First-principles data

r2SCAN on HSE06 geometries predicts that a substitutional Cr impurity at the Al site in alpha-Al₂O₃ (charge -1, spin 2, about C1 symmetry, nucleus: Al with 6 O at 1.81 to 1.99 Å, 3.2 Å from the atom with the most spin) (remark: the isotropic part lacks core polarization) has a ²⁷Al isotropic hyperfine coupling constant of 3.23 MHz and an axial part b of the aluminum-27 hyperfine interaction (A∥ = A_iso + 2b) of 0.64 MHz.

DD-PBE0 on HSE06 geometries gives a substitutional Mn impurity at the Al site in AlN (charge +1, spin 3/2, about Cs symmetry, nucleus: Al with 4 N at 1.87 to 1.95 Å, 3.08 Å from the atom with the most spin) (remark: the isotropic part lacks core polarization) a ²⁷Al isotropic hyperfine coupling constant of 5.23 MHz and an axial part b of the aluminum-27 hyperfine interaction (A∥ = A_iso + 2b) of 0.85 MHz.